First-principles data

When substitutional beryllium on an tantalum site in a-Ta4N (avg. over sites) is calculated with RPBE on r2SCAN geometries (remark: not checked against measurements; a learned potential made the glass), the substitutional formation energy referenced to bulk Be and bulk Ta is 0.64 eV.